First-principles data

KCuBrI [R3m], at 1.5 GPa
functional: DFT-PBE
effective mass of electrons: 0.24 m₀

Ca2PH [P3m1]
functional: DFT-PBEsol
effective mass of electrons: 1.14 m₀

cubic perovskite PbSnO3
functional: DFT-PBE
effective mass of electrons: 0.22 m₀

Y2AlN3 [C2/m]
functional: DFT-PBE
remark: doubtful
effective mass of electrons: 0.26 m₀

Pb2ZrTiO6 [P4mm]
functional: DFT-PBEsol
remark: doubtful
effective mass of electrons: 1.04 m₀

3C-AlN, biaxially strained by +1% in the (111) plane
functional: GLLB-SC
effective mass of electrons: 0.41 m₀

BAlN2 [P-4m2], biaxially strained by -0.5% in the (001) plane
functional: PBE+D3(BJ)
effective mass of electrons: 0.42 m₀

AgBS2 [R3m]
functional: DFT-PBE
remark: doubtful
effective mass of electrons: 0.18 m₀

Pb7SSe3Te3 [Cm]
functional: DFT (r2SCAN)
effective mass of electrons: 0.20 m₀

SrAlGeH [P3m1]
functional: DFT (r2SCAN)
effective mass of electrons: 0.34 m₀

alpha-Sr3P2O8 [R-3m], under uniaxial strain of +2% in the [11-20] direction, other dimensions fixed
functional: DFT (r2SCAN)
effective mass of electrons: 0.45 m₀

Y2TaNbO8 [P2], at 8 GPa
functional: GLLB-SC
remark: doubtful: the k-points may have missed a band edge, or a crossing of bands
effective mass of electrons: 4.59 m₀

cubic PbTiO3
functional: DFT-PBE
remark: doubtful
effective mass of electrons: 0.70 m₀

CdZn4SSe4 [Imm2], shear strain of +3.6% between the [001] and [100] directions
functional: DFT-PBE
effective mass of electrons: 0.10 m₀

BaSrZr2O6 [P4/mmm], shear strain of +5.4% between the [100] and [001] directions
functional: DFT-PBEsol
effective mass of electrons: 0.47 m₀

K2NaAsCl6 [Fm-3m], under 2 GPa
functional: r²SCAN+D3(BJ)
effective mass of electrons: 0.53 m₀